When Pt5InP (P4/mmm) is calculated with HSE06 + spin-orbit coupling, the intrinsic carrier concentration n_i at T = 300 K is 1.4e+21 cm^-3, the intrinsic carrier concentration n_i at T = 600 K is 1.5e+21 cm^-3 and the intrinsic carrier concentration n_i at T = 900 K is 1.5e+21 cm^-3.
We ran r2SCAN+U on Sr6Ni5O15 (R32, no. 155) and found that its α_V/3 at 300 K is 11.7 ppm/°C, its mean coefficient of linear thermal expansion from 300 to 1000 K is 13.1 ppm/°C, its full-QHA average linear expansion coefficient α at 300 K is 12.5 ppm/°C, its Grüneisen parameter γ at 300 K is 1.51, its thermal pressure coefficient γ_V at 300 K is 3.9 MPa/K and its relative volume increase due to zero-point motion is 0.77 % of volume.